When the Ge_2Si≡Ge• defect near the interface of SiO2 on unstrained Si0.25Ge0.75(001) (0.5 Å into the Si0.25Ge0.75 from interface 2, total charge +1, reaction: Ge-H + H in a bond of the channel → bare Ge + H2) is calculated with r²SCAN (remark: one path at one site in one model; the reactants have a lower arrangement; the same calculation in HSE06 missed its lab check), the initial state energy (EIS) with respect to the isolated neutral DB, gaseous H2 and a hole at the Si0.25Ge0.75 valence band edge is 0.37 eV.